Calculated properties

vacancy-ordered double perovskite Rb2HfCl6 [Fm-3m], (111) surface, 17.5 Å film
functional: r²SCAN+rVV10
calculated smallest direct gap: 4.561 eV

CdMgRb2F6 [Fm-3m, #225], (110) surface, d_slab = 6.0 Å
functional: HSE12s
calculated smallest direct gap: 5.821 eV

Ag3PTe4 [Pmn21, #31], (100) surface, d_slab = 8.6 Å
functional: HSE
calculated smallest direct gap: 1.915 eV

HgCa2Br6 [C2/m, #12]
functional: LDA
calculated smallest direct gap: 1.984 eV

InAlSe2 [P-1], (010) surface, 15.1 Å film
functional: r²SCAN
calculated smallest direct gap: 1.593 eV

Hg2CdTe3 [I-4m2, #119], (100) surface, d_slab = 9.2 Å
functional: HSE
calculated smallest direct gap: 1.477 eV

In2Al3P5 [C2], (100) surface, 17.8 Å film
functional: HSEsol
calculated smallest direct gap: 1.854 eV

BaCaPb [P4/nmm]
functional: HSE
calculated smallest direct gap: 0.659 eV